Simulation summary

clean (111) surface of copper, reaction C6H5S* + H2O → PhSH + OH* at a full inhibitor layer of benzenethiol (bound by PhSH → C6H5S* + ½ H2; 5.4 per nm²), 1.48 nm² supercell | r²SCAN+rVV10 | dTS(H–S) of the bond formed in the reaction 1.48 Å | dTS(O–H) of the bond cleaved in the reaction 1.40 Å | S-Cu interatomic distance at the TS geometry (min. of 3 bonds broken in the reaction) 2.59 Å | longest sulfur–copper distance in the transition state among the 3 such bonds broken in the reaction 2.99 Å | minimum possible magnitude of the transition state's imaginary frequency 397 cm-1 | zero-point energy correction to the transition-state energy relative to the separated reactants -0.07 eV
clean (0001) surface of ruthenium, reaction C8H17S* + H2O → OctSH + OH* at a full inhibitor layer of 1-octanethiol (bound by OctSH → C8H17S* + ½ H2; 5.7 per nm²), 1.57 nm² supercell | r²SCAN+rVV10 | dTS(H–S) of the bond formed in the reaction 1.40 Å | dTS(O–H) of the bond cleaved in the reaction 1.66 Å | S-Ru interatomic distance at the TS geometry (min. of 3 bonds broken in the reaction) 2.38 Å | longest sulfur–ruthenium distance in the transition state among the 3 such bonds broken in the reaction 2.94 Å | minimum possible magnitude of the transition state's imaginary frequency 107 cm-1 | zero-point energy correction to the transition-state energy relative to the separated reactants -0.01 eV